antiparallel bilayer of WGe2N4 in AbBcBbA BaAcAaB stacking, sites labeled bottom to top, uppercase for anions and lowercase for cations; HSE06 on r²SCAN+rVV10 geometries (remark: not checked against measurements); valence band maximum relative to the vacuum above (at Γ) -5.488 eV; share of the valence band maximum on layer 1 from the bottom 50 %; share of the valence band maximum on layer 2 from the bottom 50 %; conduction band minimum relative to the vacuum above (at K) -3.837 eV; share of the conduction band minimum on layer 1 from the bottom 50 %; share of the conduction band minimum on layer 2 from the bottom 50 %
HfSSe (S-Hf-Se from the bottom) on GaSe bilayer with the GaSe layer on AbbA and the HfSSe layer on BaC sites, bottom-up stacking notation, uppercase anions, strained into a commensurate 1×1 cell; LDA (remark: not checked against measurements); valence band maximum relative to the vacuum above -5.958 eV; conduction band minimum relative to the vacuum above -5.313 eV
a bilayer of GaSe-type Ga2SSe (S-Ga-Ga-Se from the bottom) on SnS2 in AbC BaaB stacking, sites lettered from the bottom, anions in capitals, strained to a common lattice; rev-vdW-DF2 (remark: not checked against measurements); valence band maximum relative to the vacuum above -6.001 eV; conduction band minimum relative to the vacuum above -5.227 eV
an NbOI2-type monolayer of NbOI2, at +2% strain along the halogen-bridged axis with the other axis held, relaxed from a polar start; r²SCAN+rVV10 (remark: not checked against measurements); valence band maximum relative to the vacuum above (at X) -5.509 eV; conduction band minimum relative to the vacuum above (at Γ) -4.453 eV
SnSSe (Se-Sn-S from the bottom) on ZrSe$_{2}$ bilayer in AbC BcA stacking, bottom-up stacking notation, uppercase anions, strained into a commensurate 1×1 cell; r²SCAN+rVV10 (remark: not checked against measurements); valence band maximum relative to the vacuum above (at Γ) -6.273 eV; share of the valence band maximum on layer 1 from the bottom 99 %; share of the valence band maximum on layer 2 from the bottom 1 %; conduction band minimum relative to the vacuum above (at M) -5.625 eV; share of the conduction band minimum on layer 1 from the bottom 73 %; share of the conduction band minimum on layer 2 from the bottom 27 %
2L WSSe (SWSe–SeWS, AbA BcB stacking), biaxial strain of +4%, stacking sequence read from the bottom up, capital letters denote anions; LDA (remark: not checked against measurements); valence band maximum relative to the vacuum above -5.639 eV; conduction band minimum relative to the vacuum above -4.887 eV
bilayer of MoSiGeN4 (N-Si-N-Mo-N-Ge-N from the bottom) on MoSiGeN4 (N-Ge-N-Mo-N-Si-N from the bottom) in AbBcBbA BaAcAaB stacking, sites labeled bottom to top, uppercase for anions and lowercase for cations; rev-vdW-DF2 (remark: not checked against measurements); valence band maximum relative to the vacuum above -5.902 eV; conduction band minimum relative to the vacuum above -4.588 eV
SnSSe (Se-Sn-S from the bottom) on GaSe bilayer with the GaSe layer on AbbA and the SnSSe layer on CaB sites, bottom-up stacking notation, uppercase anions, strained into a commensurate 1×1 cell; LDA (remark: not checked against measurements); valence band maximum relative to the vacuum above -6.148 eV; conduction band minimum relative to the vacuum above -5.645 eV
2L PbBr$_{2}$ (CdI$_{2}$-type) in antiparallel AbC AcB stacking, sites labeled bottom to top, uppercase for anions and lowercase for cations; HSE06 on r²SCAN+rVV10 geometries (remark: not checked against measurements); valence band maximum relative to the vacuum above (at K) -7.599 eV; share of the valence band maximum on layer 1 from the bottom 3 %; share of the valence band maximum on layer 2 from the bottom 97 %; conduction band minimum relative to the vacuum above (at Γ) -4.008 eV; share of the conduction band minimum on layer 1 from the bottom 64 %; share of the conduction band minimum on layer 2 from the bottom 36 %
an antiparallel bilayer of H-WTe2 on ZrS2 in AbC BaB stacking, sites lettered from the bottom, anions in capitals, strained to a common lattice; optB86b-vdW (remark: not checked against measurements; rough, as the gap is nearly or fully closed); valence band maximum relative to the vacuum above -4.923 eV; conduction band minimum relative to the vacuum above -5.086 eV
bilayer of PtSSe (Se-Pt-S from the bottom) on PtSSe (S-Pt-Se from the bottom) in AbC BcA stacking, sites labeled bottom to top, uppercase for anions and lowercase for cations; rev-vdW-DF2 (remark: not checked against measurements); valence band maximum relative to the vacuum above -6.299 eV; conduction band minimum relative to the vacuum above -5.265 eV
WS$_{2}$, 6 layers, stacking sequence AbA/BcB/CaC/AbA/CaC/BcB, sites labeled bottom to top, uppercase for anions and lowercase for cations; optB86b-vdW (remark: not checked against measurements); valence band maximum relative to the vacuum above -5.243 eV; conduction band minimum relative to the vacuum above -4.182 eV